Computed values

## AlN (aluminum nitride), vacancy on the N sublattice adjacent to Ga on the Al site, charge 0, spin 1/2, about C1 symmetry, nucleus: Al with 3 N at 1.89 to 1.91 Å, 2.96 Å from the atom with the most spin
DFT-HSE06 results
remark: rough, as it's sensitive to the k-mesh; the isotropic part lacks core polarization
isotropic ²⁷Al hyperfine coupling a: -28.4 MHz
axial ²⁷Al hyperfine coupling b (A∥ = a + 2b): 3.65 MHz

## corundum (alumina), native O interstitial adjacent to Ga on the Al site, charge -1, spin 1/2, about C1 symmetry, nucleus: Al with 7 O at 1.86 to 2.15 Å, 1.98 Å from the atom with the most spin, mean of 2 alike
r2SCAN on HSE06 geometries results
remark: this charge is never the stable one; the isotropic part lacks core polarization
isotropic ²⁷Al hyperfine coupling a: -26.5 MHz
axial ²⁷Al hyperfine coupling b (A∥ = a + 2b): 0.71 MHz